Simulation summary

According to rev-vdW-DF2, Nb1 Se8 Sn3 (P-3m1) has an E_form of -0.4 eV atom⁻¹.
According to LDA, Bi1 Lu1 O6 Sr2 (C2/m) (remark: doubtful: it includes the strain energy of another functional's geometry) has an E_form of -2.8 eV atom⁻¹.
At the PET-OMAD-S (machine-learned potential) level, B1 In1 Na2 S4 (I-4) shows an E_form of -0.8 eV atom⁻¹.
At the PET-OMAD-S (machine-learned potential) level, Tl2Ga2S3Se (R3m) (remark: doubtful: it includes the strain energy of another functional's geometry) shows an E_form of -0.3 eV atom⁻¹.
According to PET-MAD-S 1.6 (machine-learned potential), Cu1 Li1 S1 (Cmcm) has an E_form of -0.8 eV atom⁻¹.
At the MACE-MPA-0 (machine-learned potential) level, ordered Ag2ZnSiSe0.5S0.5Te3 (P1) shows an E_form of -0.2 eV atom⁻¹.
At the SCAN level, Cd2 S2 Sn1 Te1 (P3m1) (remark: doubtful: it includes the strain energy of another functional's geometry) shows an E_form of -0.4 eV atom⁻¹.
According to r2SCAN, RhFe7 (Fm-3m) has an E_form of 0.1 eV atom⁻¹.